Simulation summary

| compound | space group | system | theory | remark | result |
|---|---|---|---|---|---|
| a-InGaO (In:Ga = 1:5) | - | O atom (bonded to 1 In and 2 Ga at 1.81 to 2.38 Å), defect-free, quenched sample 3 | DFT (r2SCAN) | such values missed their lab check; a learned potential made the glass | ¹⁷O C_Q 5.25 MHz; asymmetry parameter of the nuclear quadrupole interaction 0.72 |
| the reaction CoCp(CO)2* → Co(cyclo[CCHCHCHCH])(CO)2* + H* on Co/Si-terminated CoSi(100) precovered with 15.4 H per nm² | - | 1.56 nm² cell | harmonic transition-state theory on RPBE//rev-vdW-DF2 | the barrier may be too high, as the path starts above the reactants' lowest state; may be too fast, as any rise to the separated fragments isn't counted | log10 of the reactive sticking coefficient at 300 °C, neglecting site blocking by the layer -15.6 |
| α-Al2O3 | R-3c | interstitial Ru, charge +3, spin 1/2, about C1 symmetry, nucleus: O with 4 Al at 1.88 to 2.17 Å and 1 Ru at 2.05 Å, 2.05 Å from the atom with the most spin | PBEsol on HSE06 geometries | - | ¹⁷O isotropic hyperfine coupling constant -0.34 MHz; ¹⁷O anisotropic hfi parameter (A∥ − a)/2 -5.39 MHz; oxygen-17 quadrupole coupling constant (QCC) -2.99 MHz; integrated spin magnetization in the atom's Voronoi volume 0.036 electrons |
| hydroxylated rutile SnO2(110), with 4.7 terminal OH and 4.7 bridging OH per nm² | - | C atom (in C2H5O; bonded to 2 H, O and C) of the adsorbed product of the step OH* + EtOH → OEt* + H2O, coverage 0.78 per nm² | HSE06 ΔSCF on r2SCAN+rVV10 geometries | its lab check passed, but had no case like this; the product may have lower forms | C 1s binding energy (referenced to the vacuum level of the adsorbate-free surface, calibrated to one measured line) 291.06 eV |
| amorphous phase of In-Ga-Zn-O with 2:1:3 cation stoichiometry | - | O atom (neighbours Ga at 1.85 Å (which has 4 O), In at 2.03 Å (4 O), In at 2.18 Å (5 O); 2.21 Å from the defect) at an O vacancy (charge +2; the missing O was bonded to 3 In and 1 Ga; nearest metals In at 2.2 Å, In at 2.3 Å, In at 2.5 Å, Ga at 2.6 Å and Ga at 3.1 Å), 1 eV broadening, energy scale calibrated to ZnO's measured peak | LAK with a full core hole on r2SCAN geometries | such values missed their lab check; a learned potential made the glass | O K-edge absorption onset at a cross section of 0.25 Mb 531.26 eV; O K-edge XAS centroid (528–548 eV) 538.55 eV; oxygen K-edge absorption peak energy (1st of 4 peaks) 533.3 eV; photon energy of O K-edge absorption peak 2 of 4 535.0 eV; energy of the 3rd of 4 absorption maxima at the oxygen K edge 537.4 eV; position of the 4th of 4 absorption peaks at the O K edge 543.6 eV |
| RuH2(PF3)4* → RuH(PF3)4* + H* step on Al-terminated RuAl(100) at a CH3 precoverage of 2.5 nm⁻² | - | 1.61 nm² cell | RPBE//rev-vdW-DF2 | any barrier to entering the layer is left out; only an estimate, as no saddle converged | ETS − E(gas-phase reactant) 0.95 eV |
| a-GaZnO (Ga:Zn = 1:5) | - | O atom (neighbours Ga at 1.82 Å (which has 4 O), Zn at 1.93 Å (4 O), Zn at 1.96 Å (3 O); 2.5 Å from the defect) at an O vacancy (charge 0; the missing O was bonded to 1 Ga and 3 Zn; nearest metals Zn at 1.5 Å, Zn at 1.6 Å, Zn at 1.6 Å, Ga at 2.6 Å and Zn at 3.2 Å) | DFT (r2SCAN) | such values missed their lab check; a learned potential made the glass | ¹⁷O C_Q -4.39 MHz; asymmetry parameter of the nuclear quadrupole interaction 0.74 |
| amorphous phase of In-Ga-Zn-O with 1:4:1 cation stoichiometry | - | O atom (neighbours Ga at 1.82 Å (which has 4 O), Ga at 1.87 Å (4 O), Ga at 1.99 Å (5 O)), defect-free, quenched sample 1, 1 eV broadening, energy scale calibrated to ZnO's measured peak | r2SCAN with half a core hole | not checked against measurements; a learned potential made the glass | O K-edge σ_abs at peak 1 of 2 0.96 Mb; maximum cross-section σ_max of O K-edge absorption peak 2 of 2 1.34 Mb |
| NbN | P-6m2, No. 187 | interstitial Au (Au_i) diffusion | RPBE on r2SCAN geometries | not checked against measurements | in-plane migration barrier, (001) plane 2.13 eV; migration barrier in all three dimensions 3.13 eV; dissolution energy of Au at the rate-limiting saddle point (reference: bulk gold) 14.59 eV; true interstitial energy above the ground-state configuration on a host lattice site 1.35 eV; direct interstitial hopping barrier (no intermediate substitutional configuration) 1.78 eV |
| TaN | P-62m | Cd on Ta's site, the lowest of the inequivalent sites | RPBE on r2SCAN geometries | not checked against measurements; may not be converged with the cell's size | solution energy of Cd relative to bulk Cd and bulk Ta 4.11 eV |
| hydroxylated α-cristobalite SiO2(101) with 4.9 single silanols per nm² | - | reaction O-SiH2(NHtBu)* + OH → O-SiH2(OH)* + NHtBu (ligand's substitution by a radical; following O-H* + SiH2(NHtBu)2 → O-SiH2(NHtBu)* + tBuNH2; the grafted Si is bonded to one O of the surface), 1.63 nm² cell | r2SCAN+rVV10 | - | formed Si-O bond length in the final state (FS) 1.63 Å |
| beta-Si3N4 | P63/m | P on N's site, 6h N site, charge -2, P relaxed off the site, no free-carrier scattering, averaged over directions | PBEsol (partly with r2SCAN force constants) + T-matrix and Boltzmann transport | the same calculation in r2SCAN missed its lab check on dopants that give free carriers; the defect's scattering is probably a little low; this method makes the pure crystal's conductivity far too high; a defect's relative effect may be much too large | defect concentration nd that lowers κL by 10% at 300 K 4.1e+18 cm⁻³; defect concentration nd that lowers κL by 50% at 300 K 5.8e+19 cm⁻³ |